Calculated properties

monoclinic CsTl₂U₃S₈ (#8) / HSE06 / calculated least direct gap 1.56 eV
rhombohedral Ca₂CeWO₆ (#148) / HSE06 / calculated band gap 1.32 eV
Y8PtP3Se4 (R-3m) / r²SCAN / nearest neighbours (Y–P) 2.79 Å / nearest neighbours (Y–Pt) 2.81 Å / nearest neighbours (Y–Se) 2.94 Å
tetragonal SrGa₂Al₂ (#139) / r²SCAN / unscreened plasma energy of free electrons 5.11 eV / least unscreened plasma energy over polarisations 2.98 eV / lowest plasmon 12.79 eV / plasmonic quality −ε1/ε2 at 633 nm 0.03 / sunlight absorbed by an opaque piece 37 % / daylight through a 10 nm film 17 %